According to r2SCAN, IrLaC2 (Amm2) has a states at the Fermi level per eV per atom of its element (La 5d) of 0.17, a states at the Fermi level per eV per atom of its element (La 4f) of 0.046, a states at the Fermi level per eV per atom of its element (Ir 5d) of 0.21 and a states at the Fermi level per eV per atom of its element (C 2p) of 0.085.